Computed values

At the r²SCAN level, a Cd dopant on a Hf site in amorphous HfO (atomic ratio Hf:O = 33.3:66.7) (averaged over sites, E_F = E_VBM, μ_Cd and μ_Hf from the hcp metals) (remark: the same calculation in HSE06 failed its lab check; a learned potential made the glass) shows an E_form for charge state 0 of 9.70 eV, an E_form for charge state -1 of 10.59 eV and an E_form for charge state -2 of 11.21 eV. At the r2SCAN with HSE06's shift level, amorphous Ge–As–Te–Se (10 at.% Ge, 19 at.% As, 21 at.% Te and 50 at.% Se) (remark: a learned potential made the glass) shows a n (λ = 1550 nm) of 3.038.